Ti-V-Ga compound TiVGa (P6_3/mmc), (21-30) slab by DFT-PBEsol -> surface energy γ 2.30 J/m^2
Zn3CoTaN4 (zinc cobalt tantalum nitride) (Pm) by DFT-r2SCAN -> volume per atom 12.8 A^3/atom
Lu3MgN (lutetium magnesium nitride) (Pm-3m) by DFT-r2SCAN -> volume per atom 21.1 A^3/atom
Os-Ta-Al compound Os2TaAl (Fm-3m), (110) slab by DFT-r2SCAN -> workfunction 4.79 eV
ZrNbMoN5 (zirconium niobium molybdenum nitride) (P2_1/c) by DFT-r2SCAN -> magnetic moment per atom 0.00 μ_B/atom
BaLaMnF7 (P21/c) by r2SCAN+U -> calculated density 5.19 g/cc, decomposition energy ΔEd (compound minus competing phases) 19 meV per atom
polonium(IV) oxide (Fm-3m) by DFT-r2SCAN -> magnetic moment per atom 0.00 μ_B/atom
Ba3O12Re2SrZr2 (Pn-3m) by DFT-r2SCAN -> maximum magnetic moment on an individual atom 1.32 μB, magnetisation μ0M 0.00 T, energy of the lowest non-ferromagnetic order relative to the ferromagnetic state -125 meV per magnetic atom
(001) strontium dioxide surface (C2) by DFT-r2SCAN (remark: may be polar) -> surface energy γ 0.32 J/m^2
Nb-Fe compound Nb5Fe3 (C2/m) by DFT-r2SCAN -> volume per atom 15.9 A^3/atom
D03 Fe3Ni by DFT-r2SCAN -> bulk modulus 186 GPa
Br2Co2O5Sr3 (Ccce) by r2SCAN+U+rVV10 -> shear modulus μ 36 GPa, Young's modulus 89 GPa
Be19B2C9 (P63mc), (0001) surface by DFT-PBEsol -> surface energy γ 1.65 J/m^2
GaGe4NbRb12S18 (Cm) by r2SCAN+rVV10 -> volume per atom 30.3 A^3/atom
BiOS (P2_1/m), without spin polarization by r2SCAN+rVV10 -> computed direct gap Eg^dir 1.12 eV
Rh3V2O10 (rhodium vanadium oxide) (P4_2/mnm) by DFT-r2SCAN -> magnetic moment per atom 0.00 μ_B/atom